{"compound": "BeFeCl5", "space_group": "C2/c", "method": "a test of r2SCAN+U's magnetic order (no splitting calculated)", "HSE06 mean altermagnetic band splitting [eV]": 0.000}
{"compound": "Ni2FeF6", "space_group": "P4_2/mnm", "method": "a study of an altermagnet's splitting in HSE06 (with r2SCAN+U's k-mesh correction)", "remark": "from a coarse k-mesh", "HSE06 mean altermagnetic band splitting [eV]": 0.006}
{"compound": "Mn3SeS2", "space_group": "Cmcm", "method": "a study of an altermagnet's splitting in HSE06 (with r2SCAN's k-mesh correction)", "remark": "from a coarse k-mesh", "HSE06 mean altermagnetic band splitting [eV]": 0.264}
{"compound": "monoclinic CuF2", "space_group": "P21/c", "method": "a test of r2SCAN's magnetic order (no splitting calculated)", "HSE06 mean altermagnetic band splitting [eV]": 0.000}